First-principles data

HSE06 at r²SCAN's lattice predicts that F on N's site next to a vacancy of Ga in wurtzite GaN [P63mc] (charge +1, Cs symmetry) (remark: the ground state's spin is unsure) has a mean distance from F to 3 Ga neighbours (for the defect's F) of 2.092 Å.